DFT results

r2SCAN gives the (10-10) NiSn surface (space group P6_3/mmc) (thickness t = 13.6 Å) a mean distance to the nearest neighbour of 2.537 Å, a distance between the film's outermost nuclei of 12.06 Å and a shortest distance between two atoms of 2.487 Å.

HSE06+D3 gives a sheet of TiSn3S3Se5 (space group Pm) (2 layers) a mean distance to the nearest neighbour of 2.552 Å, a height between the outermost atoms of 9.407 Å and a mean spacing of the layers of 6.248 Å.